Computed values

Q: What does EAM (force field) give for Ta5Pd (space group P4/mmm) (remark: without LO-TO splitting)?
A: The highest-frequency Γ mode without LO–TO splitting is 153 cm⁻¹.

Q: What does PBEsol give for ThTlAuSe3 (space group Cmcm, No. 63)?
A: The average volume per atom is 26.7 A^3/atom.